DFT results

1. interstitial oxygen near the interface of SiO2 with Si0.5Ge0.5(001) pseudomorphically strained to Si, 1.7 Å from interface 1 inside Si0.5Ge0.5, charge-dependent bonding: 2 Si at 0, 3 Si at -2: HISS (remark: one site in one model; a metastable level in HSE06; its depth differs with its charge; the same calculation in HSE06 missed its lab check) (-1/-2) charge transition level above the VBM of Si0.5Ge0.5 0.76 eV